Simulation summary

r²SCAN+D3(BJ) gives monoclinic C6H14N4O6 (P21/c) (remark: doubtful) a hole mass (harmonic mean over directions) of 5.531 m_e.